Task: estimate the ωB97M-V//ωB97X-D3(BJ) result for the gas-phase dissociation NbOCl⁺ → NbCl⁺ + O (remark: not checked against measurements).
Answer: reaction energy for dissociation at 0 K 6.68 eV